Calculated properties

According to PBEsol, monoclinic (P21/c) HfO2 with Gd on 12.5% of the cation sites and Ta on 12.5% of the cation sites (stress-free, one quasi-random Hf24Gd4Ta4O64 cell) (remark: not checked against measurements; 4f levels left out) has a theoretical VBM–CBM gap (counting any defect levels) of 3.39 eV.